{"formula": "Li2MgZnAs2", "sg": "P-4m2, #115", "xc": "DFT-r2SCAN", "volume per atom [A^3/atom]": 18.4}
{"formula": "Hf3TaBi2P2", "sg": "P3m1, #156", "xc": "SCAN+rVV10", "volume per atom [A^3/atom]": 20.2}